First-principles data

compound; symmetry; system; functional; remark; result
layer of (001)-oriented m-HfO2 with an amorphous SiO2 underlayer; -; "Hf atom (bonded to 6 O at 2.06 to 2.33 Å and 1 Si at 2.86 Å; 2.0 Å from the defect's centre; 0.9 Å into the monoclinic HfO2 from the interface) at an O vacancy (charge -1; spin moment 1 μB; 0.6 Å into the amorphous SiO2 from the interface) in a stack"; HSE06 ΔSCF; "atoms' shifts narrowly missed their lab check; one small model of the interface; the mean of any spin-split line; the frozen core made Hf's shifts 21% too large in test molecules"; Hf 4f XPS chemical shift from the mean line inside the monoclinic HfO2 layer of the defect-free stack -1.38 eV
amorphous HfO2 on amorphous Al2O3; -; "Hf atom (bonded to 6 O at 1.95 to 2.29 Å; 2.4 Å from the defect's centre; 3.5 Å into the amorphous HfO2 from the interface) at an O vacancy (charge +2; 5.1 Å into the amorphous HfO2 from the interface) in a stack"; r2SCAN ΔSCF on HSE06 geometries; "atoms' shifts narrowly missed their lab check; one small model of the interface; includes a wider rearrangement of the stack; the frozen core made Hf's shifts 21% too large in test molecules"; EB(Hf 4f, with defect) − EB(Hf 4f, same atom without defect) 0.47 eV
HfO2/Si(001) interface; -; "Hf atom (bonded to 5 O at 1.96 to 2.15 Å; 3.7 Å from the defect's centre; 2.3 Å into the amorphous HfO2 from the interface) at a Si vacancy (charge 0; 0.4 Å into the Si from the interface) in a stack"; HSE06 ΔSCF; "atoms' shifts narrowly missed their lab check; one small model of the interface; the frozen core made Hf's shifts 21% too large in test molecules"; EB − ⟨EB⟩ for Hf 4f (average taken inside the amorphous HfO2 without the defect) 0.28 eV
HfO2/SiO2/(110) Si heterostructure; -; "Hf atom (bonded to 6 O at 1.96 to 2.16 Å; 5.5 Å from the defect's centre; 1.4 Å into the amorphous HfO2 from the SiO2/HfO2 interface nearest the channel's lower face) at interstitial H (charge +1; 1.5 Å into the amorphous SiO2 from the Si/SiO2 interface at the channel's lower face) in a stack"; r2SCAN ΔSCF on HSE06 geometries; "atoms' shifts narrowly missed their lab check; one small model of the interface; without the defect, a final state kept from drawing electrons into an empty level; a final state kept from drawing electrons into an empty level; the frozen core made Hf's shifts 21% too large in test molecules"; EB(Hf 4f, with defect) − EB(Hf 4f, same atom without defect) 0.12 eV
cubic Y2O3; Ia-3; Ge on Y's site next to Hf on Y's site, charge -2, on the Y site with 6 O at 2.28 Å and the Y site with 6 O at 2.25 to 2.33 Å, atom: Hf with 6 O at 1.97 to 2.22 Å, part of the defect; HSE06 ΔSCF on r2SCAN geometries; "such values missed their lab check, which had only other elements; the frozen core may make Hf's shifts 10 to 20% too large"; Hf 4f binding energy minus that of hafnium substituting for yttrium in charge state +1 -1.28 eV
wurtzite AlN; P63mc; Hf on Al's site next to Li on Al's site, charge -1, atom: Hf with 5 N at 1.96 to 2.76 Å, part of the defect; PBEsol ΔSCF on r2SCAN geometries; "such values missed their lab check, which had only other elements; the frozen core may make Hf's shifts 10 to 20% too large"; Hf 4f binding energy minus that of hafnium substituting for aluminum in charge state +1 -1.21 eV
a-HfO2 on a-In3GaZn2O8; -; "Hf atom (bonded to 5 O at 1.90 to 2.12 Å; 2.2 Å from the defect's centre; 1.6 Å into the amorphous HfO2 from the interface) at an O vacancy (charge +2; 0.5 Å into the amorphous In3GaZn2O8 from the interface) in a stack"; r2SCAN ΔSCF on HSE06 geometries; "atoms' shifts narrowly missed their lab check; one small model of the interface; includes a wider rearrangement of the stack; the frozen core made Hf's shifts 21% too large in test molecules"; EB(Hf 4f, with defect) − EB(Hf 4f, same atom without defect) 0.54 eV
o-phase Hf0.5Zr0.5O2(100) on an amorphous SiO2 layer; -; "Hf atom (bonded to 6 O at 1.96 to 2.82 Å and 1 H at 1.98 Å; bonded to the added H; 1.3 Å into the orthorhombic Hf0.5Zr0.5O2 from the interface) at an O vacancy with added H (charge +1; 0.4 Å into the orthorhombic Hf0.5Zr0.5O2 from the interface) in a stack"; PBEsol ΔSCF on HSE06 geometries; "atoms' shifts narrowly missed their lab check; one small model of the interface; the alloy is an ordered stand-in; includes a wider rearrangement of the stack; the frozen core made Hf's shifts 21% too large in test molecules"; "EB(Hf 4f, with defect) − EB(Hf 4f, same atom without defect) 0.05 eV; Hf 4f binding-energy shift excluding final-state screening, vs. the same atom with no defect 0.16 eV; Hf 4f chemical shift due to final-state effects, relative to the same atom in the defect-free system -0.11 eV"